DFT results

r2SCAN+rVV10 predicts that orthorhombic CsCu2Br3 [Cmcm] has a formation energy of -0.9 eV/atom.
DFT (r2SCAN) predicts that the (101) facet of tetragonal ScV2O4 [I41/amd] has a surface energy of 1.9 J/m2.
hybrid DFT (HSE06) gives CaV2O6 [C2/m] a calculated least direct gap of 4.53 eV.
r2SCAN+rVV10 gives orthorhombic NaSrAsS4 [Ama2] a magnetic moment of 0.0 μB/atom.